DFT results

DFT-r2SCAN run on IrSi2 in Fm-3m finished: heat of formation = -0.5 eV atom⁻¹
DFT-r2SCAN run on Hg2CuBS4 in I-4 finished: heat of formation = -0.3 eV atom⁻¹
DFT-r2SCAN run on pyrochlore iridate Ir2Y2O7 finished: heat of formation = -2.3 eV atom⁻¹
DFT-r2SCAN run on V3Ta2C4 in C2/m finished: heat of formation = -0.6 eV atom⁻¹
DFT-HSE06 run on GaHg2CuS4 in I-4 finished: heat of formation = -0.5 eV atom⁻¹
DFT-r2SCAN run on Bi2CoHo6 in P-62m finished: heat of formation = -0.5 eV atom⁻¹
DFT-r2SCAN run on ZnBa2Si2O7 in C2/c finished: heat of formation = -3.0 eV atom⁻¹
DFT-r2SCAN run on CoHf2As in P21/m finished: heat of formation = -0.8 eV atom⁻¹
optB86b-vdW run on Bi2Ge3Se6 in R-3m finished: heat of formation = -0.3 eV atom⁻¹
DFT-r2SCAN run on Pt3YGe in P4mm finished: heat of formation = -1.0 eV atom⁻¹
DFT-r2SCAN run on OsAsP in P2/m finished: heat of formation = -0.4 eV atom⁻¹
DFT-r2SCAN run on AuTbGe in P63mc finished: heat of formation = -0.9 eV atom⁻¹
DFT-r2SCAN run on Fe3Si2 in R-3m finished: heat of formation = -0.2 eV atom⁻¹
DFT-r2SCAN run on Mg3TeO6 in R-3 finished: heat of formation = -2.3 eV atom⁻¹
DFT-r2SCAN run on IrCoV in P21/m finished: heat of formation = -0.3 eV atom⁻¹
r2SCAN+rVV10 run on WCs2Se4 in Pnma finished: heat of formation = -1.0 eV atom⁻¹
DFT-r2SCAN run on τ-boride Al2Co21B6 finished: heat of formation = -0.2 eV atom⁻¹
DFT-r2SCAN run on IrAu8 in I4/mmm finished: heat of formation = 0.2 eV atom⁻¹
DFT-r2SCAN run on RuCdBa2O6 in C2/m finished: heat of formation = -2.0 eV atom⁻¹
HSE06+D3 run on Ga2Cu2Te3S in C2 finished: heat of formation = -0.4 eV atom⁻¹
r2SCAN+U run on OsNiO4 in Cmmm finished: heat of formation = -1.1 eV atom⁻¹
DFT-r2SCAN run on quadruple perovskite Fe4Cu3SrO12 in Im-3 finished: heat of formation = -1.4 eV atom⁻¹
DFT-r2SCAN run on SnNa2F6 in P42/mnm finished: heat of formation = -2.9 eV atom⁻¹
DFT-r2SCAN run on SnInZr in Cmcm finished: heat of formation = -0.4 eV atom⁻¹